Simulation summary

crystal & space group & method & formation energy [eV per atom] \\
\hline
Mn2FeCo & P4mm & r²SCAN & -0.13 \\
O3 Zn1 Zr1 & R3c & r²SCAN & -2.81 \\
Mn4IrCu3 & P4mm & r²SCAN & -0.14 \\
YRuGaSb3 & I4/mmm & r²SCAN+rVV10 & -0.63 \\